Computed values

When SnO2 (P42/mnm) is measured, the thermal conductivity is 0.29 W/(cm K). With HSE06 (partly with r2SCAN force constants) + Boltzmann transport (3- and 4-phonon and isotope scattering), we obtain for rutile stannic oxide (mean over all directions) (remark: not checked against measurements) a κ<sub>ph</sub> at T = 200 K of 81.6 W/(m K), a κ<sub>ph</sub> at T = 300 K of 47.7 W/(m K), a κ<sub>ph</sub> at T = 400 K of 33.5 W/(m K) and a κ<sub>ph</sub> at T = 600 K of 21.0 W/(m K).

Calculations on the point defect Ru<sub>Si</sub> in 4H-carborundum (4H, Si(h) site, neutral defects at 1×10²⁰ cm⁻³, directionally averaged) with r2SCAN + T-matrix and Boltzmann transport (remark: this method missed its lab check) yield a κ<sub>ph</sub> at T = 200 K of 273 W/(m K), a κ<sub>ph</sub> at T = 400 K of 131 W/(m K) and a κ<sub>ph</sub> at T = 600 K of 90.6 W/(m K).